With DFT-PBEsol, we obtain for substitutional manganese (Mn_Nb) in body-centered cubic Nb (remark: this method makes the host too soft in shear; this method missed its lab check) a slope of the formation energy with tensile biaxial strain in the (110) plane of 41 meV/% and a slope of the formation energy with tensile strain under uniaxial stress along [100] of 26 meV/%.